| Crystal | Space group | Case | Functional | Remark | Result |
|---|---|---|---|---|---|
| Ti3NbN2 (titanium niobium nitride) | Imma | - | r²SCAN | - | volume 12.7 Å³/atom |
| PtPd3Fe4 intermetallic | I4/mmm | spins ferromagnetic | GGA-PBEsol | - | net magnetic moment 1.61 μB/atom |
| Na3PuO4 (sodium plutonium oxide) | Fmmm | +3.6% biaxial strain in the (001) plane, other dimensions held | r²SCAN | doubtful | calculated band gap 0.00 eV |
| SrRh2SiGe | I4mm | - | PBEsol+SOC | - | density of states within about 0.2 eV of the Fermi level 0.315 states/eV per atom |
| C6H4S4 | P-1 | at 4 GPa | DD-r²SCANH | - | calculated smallest direct gap 2.790 eV |
| ScSeS | P-1 | - | LDA | - | lowest optical phonon at the zone centre (negative if imaginary) 97.28 cm⁻¹ |
| W4Cr9 | R-3m | -2.4% biaxial strain in the (0001) plane | SG4 | - | density of states within about 0.4 eV of the Fermi level 1.091 states/eV per atom |
| Co4Pt5In intermetallic | P4/mmm | - | LDA | - | longitudinal speed of sound in a polycrystal 4.772 km/s; transverse speed of sound in a polycrystal 2.397 km/s; elastic Debye temperature 336.9 K |